1. Si(100)-(2×1), with one H on each dimer atom, surface Si atom (bonded to 3 Si, and to Al of the adsorbate; 0.1 Å above the adsorbate-free surface's top heavy atom) beside the adsorbed product of the step Si-H* + AlEt3 → Si-AlEt2* + C2H6, coverage 0.85 per nm²: HSE06 ΔSCF on r²SCAN+rVV10 geometries (remark: its lab check passed, but had no case like this; the product may have lower forms) Si 2p3/2 core-level binding energy (CLBE, from the surface's pre-adsorption vacuum level, aligned to one measured peak) 103.73 eV, Si 2p3/2 binding energy shift relative to the substrate peak -0.18 eV
2. dried amorphous SiO$_{2}$ surface with strained, exposed Si and a free OH density of 1.4 nm⁻², surface Si atom (bonded to 5 O; 2.0 Å below the adsorbate-free surface's top heavy atom) beside intact adsorbed BF3, coverage 0.69 per nm²: r²SCAN ΔSCF on r²SCAN+rVV10 geometries (remark: its lab check passed, but had no case like this; one small patch, and a learned potential made the glass; the surface is metastable, as it has a lower form; at best metastable, as a reacted form is lower) Si 2p3/2 core-level binding energy (CLBE, from the surface's pre-adsorption vacuum level, aligned to one measured peak) 109.77 eV, Si 2p3/2 binding energy shift relative to the substrate peak 0.96 eV, Si 2p3/2 BE shift from the substrate line (initial-state part only) 1.17 eV, final-state component of the Si 2p3/2 CLS (referenced to the substrate line) -0.21 eV